DFT-r2SCAN predicts that B3 MgSe (remark: without LO-TO splitting) has a highest zone-center phonon of 272 cm⁻¹.
DFT-PBEsol gives NH4At (space group #44) (+1% biaxial strain in the (001) plane) (remark: without LO-TO splitting) a highest zone-center phonon of 3266 cm⁻¹.